{"compound": "Ta4NbCr3C4", "space_group": "Pm", "system": "[001]–[010] shear strain: +1.8%", "method": "r2SCAN meta-GGA", "mean density of states in a window of roughly ±0.4 eV centred on EF [states/eV per atom]": 0.534, "strain energy Es [meV/atom]": 2.064, "tangential stress [GPa]": 2.979}
{"compound": "cubic diamond (C)", "system": "ε_biax = -3% in the (001) plane, all other strains zero", "method": "PBE+D3", "electron effective mass [m₀]": 0.40, "experiment": "unstrained C (diamond, Fd-3m): electron mass 0.386 m_e (single crystal, conductivity, time-resolved cyclotron resonance)"}
{"compound": "NaCr3Al4O12", "space_group": "R-3", "method": "PBE+U", "ΔHf [eV/atom]": -2.60}
{"compound": "Ba2PbSn3O9", "space_group": "P4/mmm", "method": "DFT (PBE)", "electron effective mass [m₀]": 0.18}